Simulation summary

A surface Al atom (bonded to 6 Ni and 4 Al, and to O of the adsorbate; level with the adsorbate-free surface's top heavy atom) beside intact adsorbed hexafluoroacetylacetone (enol) on pristine NiAl (110) facet (surface coverage 1.08 nm⁻²) was studied in r2SCAN+rVV10, where its minimum Al–Ni bond length equals 2.37 Å, its length of the longest aluminum–nickel bond equals 2.91 Å, its shortest Al–Al bond length equals 2.80 Å, its Al-Al bond length (max) equals 2.95 Å and its Al–O bond length to the adsorbate equals 1.89 Å.